{"formula": "CuRh₃Ti₂", "sg": "P3̄m1", "case": "(101̄4) surface plane", "xc": "r²SCAN", "work function φ [eV]": 4.6}
{"formula": "MnGa2", "sg": "P-1", "case": "(210) surface", "xc": "r²SCAN", "work function φ [eV]": 4.3}